Calculated properties

- PH2Cl (Pnma, #62): r²SCAN+D4 mean atomic volume 17.4 Å³/atom